AlN₂Sc in P4/mmm, tetragonal, biaxial ε∥ = -1.5%, (100) plane | PET-MAD-S 1.6+D3(BJ) (machine-learned potential) | strain energy 8.006 meV/atom | average in-plane stress (σxx + σyy)/2 (tensile > 0) -8.896 GPa
CrHfSb₂ in P3̄m1, trigonal, biaxial ε∥ = +2%, (0001) plane | PET-OMat-S (machine-learned potential) | strain energy 4.742 meV/atom | average in-plane stress (σxx + σyy)/2 (tensile > 0) 1.792 GPa
CrFeNi₂ in Pmmm, orthorhombic, biaxial ε∥ = -1.6%, (001) plane | MEAM (force field) | strain energy 5.378 meV/atom | average in-plane stress (σxx + σyy)/2 (tensile > 0) -4.735 GPa
Au₂NiPd₂Pt₃ in Fmm2, orthorhombic, biaxial ε∥ = +2.25%, (010) plane | DFT (PBE) (remark: doubtful) | strain energy 14.37 meV/atom
CoNiRu in P3m1, trigonal, biaxial ε∥ = +1%, (0001) plane | PET-OMat-S (machine-learned potential) | strain energy 3.529 meV/atom | average in-plane stress (σxx + σyy)/2 (tensile > 0) 4.580 GPa
S₃SeW₂ in Pmm2, orthorhombic, +2% [001] uniaxial strain, lateral dimensions fixed | PBE+D3(BJ) | strain energy 5.097 meV/atom | applied uniaxial stress (σ > 0 for tension) 4.423 GPa
Al₂B₃Sb₅ in I4̄m2, tetragonal, biaxial ε∥ = +1%, (001) plane | DFT (PBE) | strain energy 1.807 meV/atom | average in-plane stress (σxx + σyy)/2 (tensile > 0) 1.260 GPa
AlGa₆InN₈ in P4̄2m, tetragonal, (001) plane strained biaxially by +2.4%, remaining dimensions unchanged | MACE-MPA-0+D3(BJ) (machine-learned potential) | strain energy 14.62 meV/atom | average in-plane stress (σxx + σyy)/2 (tensile > 0) 7.941 GPa
In2GaAlO6 in P-6m2, -1% biaxial strain in the (0001) plane | r2SCAN meta-GGA | strain energy 2.606 meV/atom | average in-plane stress (σxx + σyy)/2 (tensile > 0) -3.696 GPa
GeO₄Sn in Cmmm, orthorhombic, biaxial ε∥ = -0.5%, (001) plane | DFT (PBEsol) | strain energy 0.687 meV/atom | average in-plane stress (σxx + σyy)/2 (tensile > 0) -1.681 GPa
InAl3NAs3 in Cm, +3% biaxial strain in the (001) plane, other dimensions held | GFN1-xTB (tight binding) | strain energy 15.69 meV/atom | average in-plane stress (σxx + σyy)/2 (tensile > 0) 4.035 GPa
AlGa₂InSe₄ in P3m1, trigonal, (0001) plane strained biaxially by +2%, remaining dimensions unchanged | PET-MAD-S 1.6+D3(BJ) (machine-learned potential) | strain energy 7.162 meV/atom | average in-plane stress (σxx + σyy)/2 (tensile > 0) 2.149 GPa